We ran HSE06-D3(BJ)//r²SCAN+rVV10 on the reaction N-AlEt2* + NH3 + NH3 → N-AlEt(NH2)* + C2H6 + NH3 (co-reactant's ligand exchange; following N-H* + AlEt3 → N-AlEt2* + C2H6; the grafted Al is bonded to one N and two NH2 of the surface) on (0001) face of β-Si₃N₄ bearing 6.0 NH₂ and 6.0 NH per 100 Å² (lateral cell size 1.50 nm²) and found that its vacuum-aligned lowest empty level of the slab after reaction and purge of any gaseous product is -0.88 eV.